{"formula": "the gas-phase ion-pair formation e⁻ + RhF(CO)3 → Rh(CO)3⁺ + F⁻ + e⁻", "xc": "CCSD(T)//ωB97X-D3(BJ)", "remark": "not checked against measurements", "thermochemical threshold energy at 0 K [eV]": 8.43}
{"formula": "O-atom loss on electron ionization of gaseous RuOBr₄ (products: RuBr₄⁺ + O + 2 e⁻)", "xc": "CCSD(T)//ωB97X-D3(BJ)", "remark": "not checked against measurements; some of this molecule's thresholds have a large triples correction", "thermochemical threshold energy at 0 K [eV]": 12.55}